First-principles data

HSE06 predicts that Al3NiRu2 (space group P-3m1) (at 7.5 GPa) has a wavenumber of the lowest-lying optical phonon at the Brillouin zone centre (negative if imaginary) of 215.7 cm⁻¹.